DFT results

r²SCAN run on KAuS2 (space group Pmmm) (remark: without LO-TO splitting) finished: highest zone-center phonon = 343 cm-1
r²SCAN+rVV10 run on Co₃V₂ (space group I4/mmm), at 4 GPa finished: calculated band gap = 0.00 eV